First-principles data

[HSE06 + SOC] PbS [Pnma], CB electrons: Seebeck coefficient at 900 K and a carrier concentration of 1e+18 cm⁻³ = -641 uV/K, Seebeck coefficient at 900 K and a carrier concentration of 1e+19 cm⁻³ = -445 uV/K, Seebeck coefficient at 900 K and a carrier concentration of 1e+20 cm⁻³ = -260 uV/K, Seebeck coefficient at 900 K and a carrier concentration of 1e+21 cm⁻³ = -124 uV/K
[r²SCAN+rVV10] NbBr4 [C2/m], at 600 K: median MFP of heat-carrying phonons = 5.9 nm, median speed of heat-carrying phonons = 1.6 km s⁻¹, median phonon lifetime (heat-carrying modes) = 3.5 ps
[r²SCAN + SOC] NaCaIrH₆ [F4̄3m], free holes (remark: The holes are so heavy that they may hop rather than move in bands, which the calculation assumes): Seebeck coefficient at 900 K and a carrier concentration of 1e+18 cm⁻³ = 865 uV/K, Seebeck coefficient at 900 K and a carrier concentration of 1e+19 cm⁻³ = 667 uV/K, Seebeck coefficient at 900 K and a carrier concentration of 1e+20 cm⁻³ = 469 uV/K, Seebeck coefficient at 900 K and a carrier concentration of 1e+21 cm⁻³ = 267 uV/K
[r2SCAN] KZn₄SbO₇ [P6₃mc], at 600 K: lattice thermal conductivity κL in the a direction = 2.4 W m-1 K-1, lattice thermal conductivity along the b axis = 2.4 W m-1 K-1, lattice thermal conductivity along [001] = 2.2 W m-1 K-1
[HSE06 + SOC] Tl₃TaS₄ [I4̄3m], free holes: Seebeck coefficient at 900 K and a carrier concentration of 1e+18 cm⁻³ = 798 uV/K, Seebeck coefficient at 900 K and a carrier concentration of 1e+19 cm⁻³ = 600 uV/K, Seebeck coefficient at 900 K and a carrier concentration of 1e+20 cm⁻³ = 402 uV/K, Seebeck coefficient at 900 K and a carrier concentration of 1e+21 cm⁻³ = 206 uV/K
[r2SCAN] BaPbGeO₄ [P2₁2₁2₁]: root mean square displacement (RMSD) of Ba along the crystallographic a axis at 298 K = 0.098 Å, b-axis RMS displacement of Ba at 298 K = 0.089 Å, Ba c-axis RMS displacement at 298 K = 0.098 Å, root mean square displacement (RMSD) of Pb along the crystallographic a axis at 298 K = 0.109 Å, b-axis RMS displacement of Pb at 298 K = 0.108 Å, Pb c-axis RMS displacement at 298 K = 0.108 Å
[r2SCAN] YAlGeO₅ [Pbam]: volume per atom = 10.6 Å³ per atom
[HSE06 + SOC] Ba₃Rh(CN)₃ [P6₃/m]: S (undoped, 600 K) = -329 uV/K, S (undoped, 900 K) = -234 uV/K
[r2SCAN] delta-Lu₆UO₁₂, at 600 K: phonon frequency below which 50% of the heat is carried for a grain size of 100 nm = 54 cm-1, phonon frequency below which 90% of the heat is carried for a grain size of 100 nm = 258 cm-1
[r2SCAN] SrHfN₂ [P4/nmm]: 1D u_rms(Sr) at 298 K = 0.093 Å, 1D u_rms(Hf) at 298 K = 0.059 Å, 1D u_rms(N) at 298 K = 0.092 Å
[r²SCAN + SOC] Cu2HgSiSe2S2 [Fmm2], electrons (remark: The undoped crystal's own electrons and holes change the coefficient by 10 μV/K or more up to 10¹⁸ per cm³ at 600 K and up to 10¹⁹ at 900 K, and the second set's often at heavier doping and lower temperature too. Those values hang on the gap, and on giving electrons and holes the same relaxation time. r2SCAN usually makes a gap too narrow. HSE06 gives these bands a gap of 1.30 eV): Seebeck coefficient at 300 K and a carrier concentration of 1e+18 cm⁻³ = -261 uV/K, Seebeck coefficient at 300 K and a carrier concentration of 1e+19 cm⁻³ = -103 uV/K, Seebeck coefficient at 300 K and a carrier concentration of 1e+20 cm⁻³ = -56 uV/K
[r2SCAN] Ag2GaS3 [Cc]: mean onsite force constant of the silver atoms = 63 N/m, mean onsite force constant of the gallium atoms = 161 N/m, mean onsite force constant of the sulfur atoms = 129 N/m
[HSE06 + SOC] IrSb₂ [P2₁/c], free holes: Seebeck coefficient at 300 K and a carrier concentration of 1e+18 cm⁻³ = 503 uV/K, Seebeck coefficient at 300 K and a carrier concentration of 1e+19 cm⁻³ = 308 uV/K, Seebeck coefficient at 300 K and a carrier concentration of 1e+20 cm⁻³ = 130 uV/K, Seebeck coefficient at 300 K and a carrier concentration of 1e+21 cm⁻³ = 43 uV/K
[r2SCAN] Ga₇S₁₀ [R32], at 300 K: a-axis κph within one 100 nm crystallite = 1.5 W m-1 K-1, κL along b in a single 100 nm grain = 1.5 W m-1 K-1, lattice thermal conductivity along the c axis within a single 100 nm grain = 3.2 W m-1 K-1
[r2SCAN] orthorhombic MgAlB₁₄, at 300 K: frequency at which the normalised accumulated lattice thermal conductivity reaches 50% = 144 cm-1, frequency at which the normalised accumulated lattice thermal conductivity reaches 90% = 425 cm-1
[HSE06 + SOC] InSe2 [C2/m]: σ/τ (undoped, best-conducting axis, 600 K) = 0.0019 ×10¹⁸ per Ω m s, σ/τ (undoped, best-conducting axis, 900 K) = 0.058 ×10¹⁸ per Ω m s, σ2/τ (undoped, 600 K) = 0.0012 ×10¹⁸ per Ω m s, σ2/τ (undoped, 900 K) = 0.035 ×10¹⁸ per Ω m s, undoped σ/τ along the least conducting axis at 600 K = 0.00043 ×10¹⁸ per Ω m s, undoped σ/τ along the least conducting axis at 900 K = 0.013 ×10¹⁸ per Ω m s